VHI (#194), at 8 GPa
functional: r2SCAN meta-GGA
density of states within about 0.2 eV of the Fermi level: 0.958 states/eV per atom
spin polarisation near the Fermi level: 100 %
largest spin moment on one atom: 2.572 μB

SbNbS$_{4}$ (#8)
functional: r2SCAN meta-GGA
density of states within about 0.2 eV of the Fermi level: 0.184 states/eV per atom

CuO (P42/mmc), +2.4% uniaxial strain along [001]
functional: PBE+D3
density of states within about 0.2 eV of the Fermi level: 0.569 states/eV per atom
mean Fermi velocity: 2.916 10⁵ m/s

CdGeAs$_{4}$P$_{2}$ (#187)
functional: r²SCAN+rVV10
density of states within about 0.2 eV of the Fermi level: 0.381 states/eV per atom

NiHg$_{4}$ (#229)
functional: AM05
remark: doubtful
density of states within about 0.2 eV of the Fermi level: 0.241 states/eV per atom

V2O3 (R-3m), -1.6% biaxial strain in the (0001) plane
functional: DFT (PBE)
density of states within about 0.2 eV of the Fermi level: 0.438 states/eV per atom

CoNiGeSi (P21)
functional: RPBE
density of states within about 0.2 eV of the Fermi level: 0.449 states/eV per atom

WRu$_{2}$Co (#123)
functional: WC
density of states within about 0.2 eV of the Fermi level: 0.825 states/eV per atom
mean Fermi velocity: 4.110 10⁵ m/s